Within PBEsol, the (10-10) surface of hcp Pd (P63/mmc) (9.4 Å film) is found to have a surface energy of 1.63 J m-2. Experimentally, Pd (fcc, Fm-3m) has a mean surface energy of 2.1 J/m².
Substitutional cadmium on the copper site (Cd(Cu)) in chalcopyrite copper aluminium disulphide (No. 122) (1 in 8) was studied in PBE, where its lattice parameter a equals 5.404 angstrom, its c lattice constant equals 10.60 angstrom, its average nearest-neighbor distance at the 4-coordinate dopant site equals 2.555 angstrom and its change in average atomic volume equals 3.115 %.